| formula | space group | method | bulk modulus [GPa] |
|---|---|---|---|
| IrNiSn4 | P4/mmm | PBEsol | 112 |
| NaAgGe2H6 | Pm | PBEsol | 12 |